Calculated properties

When Ru_{i} in Si2CN4 [Aea2] is calculated with DFT-r2SCAN (remark: this charge state isn't settled), the shortest Ru–N bond length, q = +2 is 2.12 Å.